- Y2MgS4 in Cmc2_1: hybrid DFT (HSE06) calculated smallest direct gap 2.70 eV, calculated SOC-corrected band gap 2.21 eV [experiment: Y2MgS4 (monoclinic): band gap = 2.38 eV]
- Ca2CuIn6Sn2 in P4/mmm: DFT (r2SCAN) calcium 3d density of states at the Fermi energy per eV per calcium atom 0.37, copper 3d density of states at the Fermi energy per eV per copper atom 0.11, indium 5s density of states at the Fermi energy per eV per indium atom 0.11, indium 5p density of states at the Fermi energy per eV per indium atom 0.39, tin 5s density of states at the Fermi energy per eV per tin atom 0.13, tin 5p density of states at the Fermi energy per eV per tin atom 0.37